At the rev-vdW-DF2 level, SiH2Cl2(ad) → SiH2Cl(ad) + Cl(ad) on Co/Si-terminated CoSi(100) precovered with CH2CHCH2 at 3.4 × 10¹⁴ cm⁻² (periodic surface cell of 1.17 square nanometres) (remark: this method missed its lab check on clean surfaces' barriers; the layer rearranges into a higher form than its reference, and a lower one may exist; the saddle has no imaginary mode on a rigid slab) shows a reverse activation barrier from the separately adsorbed products of 0.90 eV.
At the r²SCAN molecular dynamics level, the recoil ejection of Cl from the surface of clean Mo(100) + 10.1 Cl/nm² (individual trajectory of chlorine recoiling perpendicularly outward from the very top of the slab, initial kinetic energy 3.985 eV, 2 Cl–Mo bonds to the surface, 0 K, 0.79 nm² cell) shows a highest force resisting the escape of Cl from the surface of 2.01 eV/Å, a chlorine height increase Δh at peak force of 0.58 Å, an ejection angle from the surface normal as the Cl clears the surface of 0 deg, a lateral kinetic energy of the Cl atom as it clears the surface of 0.00 eV, a slab kinetic energy as the Cl atom clears the surface of 0.36 eV and a maximum atomic displacement in the slab as the Cl atom clears the surface of 0.30 Å.
At the PBE0-D3(BJ) on r²SCAN+rVV10 geometries level, the reaction Sr-O + H2 → Sr-H + H-O of one molecule with one Sr-O bond in amorphous-phase SrTiO3 (attack at Sr in 7-fold O coordination, breaking a typical 2.59 Å bond to O, which has 1 Ti and 3 Sr nearest neighbors and bond angles of 89°, 97° and 110° with that bond) (remark: a learned potential made the glass) shows a calculated band gap at Γ of the host cell before the molecule is added of 5.50 eV and a calculated zone-centre energy gap of the cell before the neighbouring molecule reacts of 5.30 eV.
At the harmonic transition-state theory on optB88-vdW//rev-vdW-DF2 level, splitting of RuCl2(CO)3* into RuCl2(CO)2* + CO* on the mixed aluminum/ruthenium-terminated RuAl(110) surface (remark: the same calculation in rev-vdW-DF2 missed its lab check on barriers; the barrier may be too low, as DFT didn't follow the whole path; it probably has a faster way to split) shows a log10 k_f(200 °C) in s⁻¹ of 10.0, a log10 k_f(300 °C) in s⁻¹ of 10.6, a log10 k_f(400 °C) in s⁻¹ of 10.9, a log10(k_rev/s⁻¹) at 300 °C, per site at unit coverages of 3.7 and a log10 of the reaction probability per gas-surface collision at 300 °C of 0.0.
At the r2SCAN level, an H atom (neighbours In at 1.89 Å (which has 5 O), In at 1.92 Å (5 O); nearest O at 2.37 and 2.51 Å) at an O vacancy with one H 3.6 Å away (charge 0; as H on metal; the missing O was bonded to 4 In; the metals nearest to the vacant site are In at 2.0 Å, In at 2.2 Å, In at 2.4 Å, In at 2.5 Å and In at 3.5 Å) in amorphous oxide of In and Zn in the atomic ratio 5:1 (remark: a learned potential made the glass; it may ionize in a larger cell; this form is never the stable one in HSE06) shows a s-orbital spin population in the atom's PAW sphere of 0.005 electrons.
At the HSE06 level, Ge on Si's site with added H near the interface of nitrided SiO2 on the polar faces of 4H-SiC (3.2 Å inside 4H-SiC at interface 1 with nitrided SiO2 (Si face, (0001))) (remark: one site in one model; not checked against measurements) shows an E_b (positive = bound) vs. H_i at 4.9 Å depth in 4H-SiC, E_F = E_VBM of 4H-SiC of 0.45 eV, a dissociation energy to interstitial H 4.9 Å inside the 4H-SiC, Fermi level at the middle of the 4H-SiC band gap of 0.45 eV and a binding energy of H (positive for bound) referenced to the H interstitial 4.9 Å deep in 4H-SiC, E_F at the conduction-band minimum of 4H-SiC of -0.05 eV.
According to collision-limit rate theory on PW6B95-D3(BJ)//ωB97X-D3(BJ), the gas-phase reaction HfH2F2 + H2 → HfH3F + HF (remark: the same calculation in ωB97M-V missed its lab check on rates; no saddle was found, and the real rate may be far lower) has a log10 k_∞ at 100 °C (upper limit, k_∞ in cm³ molecule⁻¹ s⁻¹) of -41.0, a log10 k_∞ at 200 °C (upper limit, k_∞ in cm³ molecule⁻¹ s⁻¹) of -34.1, a log10 k_∞ at 300 °C (upper limit, k_∞ in cm³ molecule⁻¹ s⁻¹) of -29.6 and a log10 k_∞ at 400 °C (upper limit, k_∞ in cm³ molecule⁻¹ s⁻¹) of -26.4.
According to HSE06 on r²SCAN geometries, a Ga atom (bonded to 4 O; 3.18 Å from the defect) at an O vacancy holding two H (charge 0; as two H on metals; the missing O was bonded to 3 Ga; nearest metals Ga at 1.9 Å, Ga at 2.0 Å, Ga at 2.1 Å, Ga at 3.7 Å and Ga at 3.9 Å) in amorphous In-Ga oxide (In:Ga = 1:5) (remark: such values missed their lab check; a learned potential made the glass) has a ⁷¹Ga QCC (C_Q) of -20.4 MHz.